First-principles data

* rhodium monosilicide (RhSi) (#62), (1 0 1) face, outer planes as cut: Si/Si/Si/Si at depths of 0.0/0.5/1.6/2.0 Å, axes: 5.6 × 3.1 × 6.4 Å: optB88-vdW//rev-vdW-DF2 (remark: not checked against measurements; the surface reconstructs far from this termination) γ_surf (at mid-range chemical potentials) 2.6 J/m^2
* amorphous SiO2 with 4.1 OH per nm², reaction [C4H7O2]* + Mo(CO)6 → [C4H7O2]Mo(CO)5* + CO at a full inhibitor layer of butanoic acid (bound by nPrCOOH + OH* → C4H7O2* + H2O; 3.4 per nm²), 1.45 nm² cell: rev-vdW-DF2//r²SCAN+rVV10 (remark: not checked against measurements; an unconfirmed saddle; one patch of a glass that a learned potential made; the slab has a lower form) transition-state energy referenced to the reactants at infinite separation 0.56 eV, surface reaction barrier starting from the adsorbed state 1.02 eV
* tetragonal (P42/nmc) Hf0.5Zr0.5O2 doped with 6.25 at.% Ti (cation basis), epitaxially strained to the (111) plane of the polar phase at 0% biaxial strain, in its own lowest-energy orientation, single Hf15Zr15Ti2O64 SQS: r²SCAN+rVV10 effective CN of O 3.2, mean interatomic distance from O to its bonded neighbors 2.118 Å
* rutile TiO2 with 1 Al for Ti and 1 F for O in 8 formula units, lowest arrangement found, (110) film clamped to the lattice of RuO2, space group Cm, the ideal rutile cell's axes a ≤ b: DFT (LDA) (remark: not checked against measurements; the cell is polar, so this may be a frozen ferroelectric's response; undoped rutile TiO2 comes out much too soft; includes local shifts around the defects) ionic polarization calculated from formal charges 23.2 μC/cm2